DFT results

platinum (Pt) (Fm-3m), type-B ledge (close-packed, with a triangular microfacet as its riser) on the (111)-oriented surface, no reconstruction, monolayer-high, from the (331) vicinal surface with 5.6 Å wide terraces; r²SCAN+rVV10 on rescaled PBEsol geometries (remark: such dipoles came out smaller than the few measured ones); step dipole moment per repeat unit (positive when it reduces the work function): 0.177 D
Ni (Fm-3m), step along [010] on the (100) surface, unreconstructed, one layer high, from the vicinal (401) surface with terraces 6.9 Å wide; RPBE on rescaled PBEsol geometries (remark: such dipoles came out smaller than the few measured ones); step dipole moment per repeat unit (positive when it reduces the work function): 0.173 D